DFT results

compound; case; method; remark; C 1s BE (vs. E_vac of the adsorbate-free surface, one-point calibration to experiment) [eV]
dried a-SiO2 with strained, exposed Si atoms and 1.4 free OH groups per nm²; "C atom (in C2H6N; bonded to 3 H and N; one of 2 alike) of reacted ZrCp(NMe2)3 (split into C9H17N2Zr (on O) and C2H6N (on Si)), adsorbate coverage of 0.69 per nm²"; r2SCAN ΔSCF on r2SCAN+rVV10 geometries; "its lab check passed, but had no case like this; one small patch, and a learned potential made the glass; the surface is metastable, as it has a lower form; other products may be lower"; 291.10